Simulation summary

Calculations on K4ZrSe4 (P-421c) (no spin) with PBE yield a ρ<sub>calc</sub> of 2.88 g cm⁻³ and a cohesive energy of 3.54 eV/atom.

Calculations on ZrMnFePd<sub>5</sub> (I4mm) with r²SCAN (remark: the magnetic order is undecided) yield a maximum atomic magnetic moment μ<sub>max</sub> of 4.07 μ_B, a net magnetization of 0.07 T, an absolute value of the spin polarization at E<sub>F</sub> of 21 % and an E(lowest non-FM order) − E(FM) of -122 meV per magnetic atom.

Calculations on Ba<sub>5</sub>Pb<sub>3</sub>O (I4/mcm) with PBE yield a maximum atomic magnetic moment μ<sub>max</sub> of 0.16 μ_B, a net magnetization of 0.03 T, an absolute value of the spin polarization at E<sub>F</sub> of 15 % and an E(lowest non-FM order) − E(FM) of 4 meV per magnetic atom.

Calculations on ZrFe4P2H (Pmn21) with r²SCAN yield a magnetic moment per atom of 1.12 μB per atom.

With r²SCAN+rVV10, we obtain for PbHgF6 (R-3) a ρ<sub>calc</sub> of 7.09 g cm⁻³, an energy above the convex hull of competing phases of 9 meV atom⁻¹ and a cohesive energy of 3.07 eV/atom.

When NaHSO4·H2O (Cc) is measured, the density is 2100 kg/m³ (298 K). Calculations on matteuccite (NaHSO<sub>4</sub>·H<sub>2</sub>O) with r²SCAN+rVV10 yield a ρ<sub>calc</sub> of 2.22 g cm⁻³, an energy above the convex hull of competing phases of -1 meV atom⁻¹ and a cohesive energy of 4.03 eV/atom.

With r²SCAN, we obtain for Os<sub>6</sub>GaB<sub>3</sub> (P-6m2) (ISPIN = 1) a ρ<sub>calc</sub> of 17.43 g cm⁻³, a cohesive energy of 7.14 eV/atom and a density of states at the Fermi energy of 0.30 per eV per atom.

With r²SCAN with spin-orbit coupling, we obtain for K<sub>3</sub>BiBr<sub>3</sub>Cl<sub>3</sub> (Pc) a r2SCAN spin splitting at the valence band maximum of 16 meV, a Rashba parameter at the VBM (r2SCAN) of 0.20 eV Å, a r2SCAN share of the spin texture along one axis near the VBM of 100 %, an overall proportion of VBM spin polarization along one axis from r2SCAN of 92 % and a spin splitting at the bottom of the conduction band with the r2SCAN meta-GGA of 1 meV.

With PBE, we obtain for Mg<sub>6</sub>SiSb<sub>2</sub>Te (Cmmm) a calculated direct gap E<sub>g</sub>^dir of 0.33 eV.

With r²SCAN+U, we obtain for LiMn<sub>2</sub>O<sub>4</sub> (Imma) (remark: the magnetic order is undecided) a net magnetization of 0.50 T and an E(lowest non-FM order) − E(FM) of -7.7 meV per magnetic atom.

With r²SCAN+rVV10, we obtain for CuNb<sub>2</sub>S<sub>4</sub> (Pmc2<sub>1</sub>) a ρ<sub>calc</sub> of 4.96 g cm⁻³, an energy above the convex hull of competing phases of -25 meV atom⁻¹, a cohesive energy of 5.42 eV/atom and a density of states at the Fermi energy of 0.34 per eV per atom.

With r²SCAN, we obtain for Zr<sub>4</sub>CoAl<sub>2</sub> (Cmmm) a heat of formation of -0.33 eV/atom.